First-principles data

Compound & System & Method & Result \\
\hline
gaseous Zn(SiMe3)2 & name: bis(trimethylsilyl)zinc & ωB97X-D3(BJ) & distance from central Zn to ligand Si 2.396 angstrom; silicon–zinc–silicon angle 180 deg \\
silylation channel of the gas-phase ZnCl$_{2}$ + Si$_{2}$H$_{6}$ reaction leading to Zn(SiH$_{3}$)Cl + SiH$_{3}$Cl & - & ωB97X-D3(BJ) & Zn-Si distance (new bond, first product) 2.34 angstrom; Zn-Si Mayer BO (bond formed, product 1) 0.98; charge on Zn in the first product from Hirshfeld population analysis 0.42 e; r_Si–Cl (new bond in product 2) 2.05 angstrom; Mayer bond order (MBO) of the newly formed Si–Cl bond in the second product 1.13; Hirshfeld charge of the silicon atom in the second product 0.34 e \\